DFT results

Q: What does r2SCAN+U give for NiTiMoO6 [Pbcn, orthorhombic]?
A: The volume is 10.6 Å³/atom.

Q: What does r2SCAN+U give for Cu3ZnFe8O16 [P-4m2, tetragonal]?
A: The formation energy is -1.44 eV/atom.

Q: What does PBEsol+DMFT at 600 K with a fixed double counting give for Nb3GaC [Cmcm, orthorhombic]?
A: The magnetic ions' share of the states at the poorer edge of the gap by DMFT, taken as 0 if there is no gap or a wide band sets it is 0.00 %.

Q: What does DFT (r2SCAN) give for Ca9C2Sb2Te [P-3m1, trigonal]?
A: The formation energy is -0.72 eV/atom.